DFT results

Q: What does LAK on r2SCAN geometries give for an O atom (bonded to 1 In, 1 Ga and 1 Zn; 3.00 Å from the defect) at an O vacancy holding one H (charge -1; as H on metal; the missing O was bonded to 2 Ga and 2 Zn; nearest metals Zn at 1.3 Å, Zn at 1.6 Å, Ga at 2.3 Å, In at 2.8 Å and Ga at 3.2 Å) in amorphous InGaZnO4 quenched at 3 K/ps (remark: such values missed their lab check; a learned potential made the glass; it may ionize in a larger cell; metals trap two of the electrons, and in HSE06 such forms are almost never as stable as charge +1)?
A: The quadrupole coupling C_Q of ¹⁷O is 4.94 MHz.